Calculated properties

formula; method; remark; G/A (ballistic) across (001) [×10¹⁵ S/m²]; G/A (ballistic) across (110) [×10¹⁵ S/m²]; G/A (ballistic) across (111) [×10¹⁵ S/m²]; orientation-averaged ballistic conductance per unit area [×10¹⁵ S/m²]
C15 CuBe₂; LAK; not checked against measurements; 0.569; 0.556; 0.548; 0.559
cubic YSn₃; TASK; not checked against measurements; 0.849; 0.818; 0.811; 0.830